crystal; symmetry; theory; result
Cr12Pd3Rh; Fm-3, cubic; PBEsol; "density of states within about 0.4 eV of the Fermi level 1.376 states/eV per atom; energy of mixing from Cr3Rh and Cr3Pd in the Pm-3n structure 1.300 meV/atom"
Ba2SrBi2; P-3m1; LDA; volume 41.7 Å³ per atom